adsorbed cyclo-CH(CH3)CH2CH2CH2CH2 on the (111) surface of platinum | rev-vdW-DF2 (remark: this method missed its lab check) | adsorption energy ΔE_ads (exothermic negative): -0.78 eV | energy of formation from CH4(g) and H2(g): 3.22 eV